ordered Co2Al2Si0.5Ge0.5 [C2/m, No. 12] was studied in HSE06 hybrid DFT, where its calculated band gap equals 0.00 eV.
A15 V3Pt (+1.5% uniaxial strain along [110]) was studied in MEAM (force field), where its lowest zone-center optical phonon frequency (negative if imaginary) equals 101.0 cm⁻¹.